{"compound": "reaction dmbd* + O* → CH3C(CH)C(CH2)CH3* + OH* on Ru(0001)", "system": "dmbd: 2,3-dimethylbutadiene", "method": "rev-vdW-DF2", "breaking C-H bond distance at the TS [Å]": 1.50, "H-O bond length in the transition state (forming bond) [Å]": 1.28, "absolute value of the transition-state imaginary frequency, frozen slab [cm^-1]": 1534, "transition-state net Bader charge of the adsorbate [e]": -1.25, "zero-point energy correction to the forward activation energy [eV]": -0.15}
{"compound": "reaction Mo((CH3)3CN)2(N(CH3)2)2* → Mo((CH3)3CN)2(CH3NCH2)(N(CH3)2)* + H* on Mo(110)", "method": "rev-vdW-DF2", "breaking C-H bond distance at the TS [Å]": 1.60, "absolute value of the transition-state imaginary frequency, frozen slab [cm^-1]": 933, "transition-state net Bader charge of the adsorbate [e]": -1.81, "zero-point energy correction to the forward activation energy [eV]": -0.15}
{"compound": "reaction Rh(cod)* → Rh(cyclo[CCH2CH2CHCHCH2CH2CH])* + H* on Rh(211)", "system": "cod: 1,5-cyclooctadiene", "method": "rev-vdW-DF2", "breaking C-H bond distance at the TS [Å]": 1.50, "absolute value of the transition-state imaginary frequency, frozen slab [cm^-1]": 737, "transition-state net Bader charge of the adsorbate [e]": 0.10, "zero-point energy correction to the forward activation energy [eV]": -0.15}